Q: What does r2SCAN+rVV10 give for 6R-TaS2?
A: The calculated band gap including spin-orbit coupling is 0.00 eV.